Hf-Ta compound HfTa [Pm-3m], (001) plane strained biaxially by -0.75% by LDA -> V/N 18.5 A^3/atom
Al-Mo-Rh compound Al5MoRh4 [P4/mmm], at the lattice parameters of Ti5MoRh4 by SCAN -> DOS near EF (about ±0.2 eV) 0.473 states/eV per atom, spin polarisation near the Fermi level 19.46 %, largest atomic spin magnetic moment 1.112 μB
C6H6IP [P2_1/m], [010] axis strained uniaxially by -2.4% by optB88-vdW -> hole effective mass (harmonic mean over directions) 2.816 m₀
magnesium titanium tantalum oxide MgTi2TaO6 [R3], (0001) plane strained biaxially by -1.6% by PBEsol (remark: doubtful: the average over energy may be far from the value at the Fermi level itself, and can even change the other way) -> DOS near EF (about ±0.2 eV) 0.445 states/eV per atom
K3SeO4F [P-43m] by PET-OMat-S (machine-learned potential) -> isotropic aggregate VP 4.113 km/s, polycrystalline transverse sound velocity 2.137 km/s, Debye characteristic temperature from elastic data 263.7 K
C4H6N6O3 [C2/c], pressure: 3 GPa by DD-RSH-CAM -> computed energy band gap 5.17 eV
MnZnCd2In3 [C2/m] by HSE06 -> magnetic moment 0.61 Bohr magnetons per atom
GaB3N4 [Imm2], pressure: 6 GPa by LDA -> CBM effective mass 0.38 m₀
ScAuV2O7 [C2] by HSE06 -> computed lowest direct bandgap 3.282 eV
V-Rh-Pt compound V2Rh3Pt [Cmmm] by MACE-MPA-0 (machine-learned potential) (remark: without LO-TO splitting) -> highest optical phonon frequency at Γ 217 cm⁻¹
Au3Cu [Pmmn] by HSE06 -> formation enthalpy -0.03 eV atom⁻¹; vs observed: Au3Cu (phase not stated): formation enthalpy = -16.1 kJ/mol (298 K)
strontium cadmium indium germanide SrCd2InGe [I4mm] by r2SCAN -> D_calc 6.489 g/cc, average distance from each atom to its closest neighbor 2.890 Å, lattice parameter a 4.606 Å, mean distance between the cadmium site and the 8 closest atoms 3.055 Å